Computed values

Compound & Space group & Case & Method & Density of electronic states g(E) within roughly 0.4 eV on either side of the Fermi level [states/eV per atom] & Spin polarisation near the Fermi level [%] & net spin magnetization integrated over the cell [μ_B] & Largest local magnetic moment (spin contribution) [μ_B] \\
\hline
NpCuPO & P4/nmm & neutral Np vacancy, 32-atom cell & r2SCAN & 0.462 & 54.37 & 18.81 & 3.020 \\